DFT results

According to CCSD(T)//ωB97X-D3(BJ), the gas-phase dissociative electron attachment e⁻ + BMe2(NEtMe) → BMe(NEtMe) + CH3⁻ (remark: not checked against measurements) has a thermochemical threshold Eth(0 K) of 4.27 eV.